Calculated properties

formula; space group; case; theory; constant-relaxation-time thermoelectric power for 10²⁰ electrons/cm³ at 300 K [μV/K]; CRTA Seebeck coefficient α at a p-type carrier density of 10²⁰ cm⁻³ and 300 K [μV/K]
Zr2KN3; P-3m1; temperature: 300, doping: 20; a constant relaxation time in r2SCAN with spin-orbit coupling; -186; 236
OsAs2Se; P1; temperature: 300, doping: 20; a constant relaxation time in r2SCAN with spin-orbit coupling; -58; 73